Simulation summary

At the r2SCAN level, the (211) surface of C16 Zr2Ni (I4/mcm) (no spin) shows a WF of 3.9 eV.

At the r2SCAN level, the Cu3GaMg2 (10-17) surface (R-3m) shows a WF of 4.0 eV.

According to r2SCAN, the Ba3NTe (010) surface (Cmcm) has a WF of 1.4 eV.

According to r2SCAN+rVV10, the Cr3O5 (023) surface (Cmcm) has a WF of 4.9 eV.

At the r2SCAN+rVV10 level, the C3Nb4Sb2 (0001) surface (P-3m1) shows a WF of 4.5 eV.

At the r2SCAN level, the Bi2CuNi (10-10) surface (P-3m1) (no spin) shows a WF of 4.2 eV.

According to r2SCAN, the (102) surface of YNi4P4 (P4/mmm) (no spin) has a WF of 4.3 eV.

At the r2SCAN level, the AlTaZn2 (110) surface (P4/mmm) shows a WF of 4.3 eV.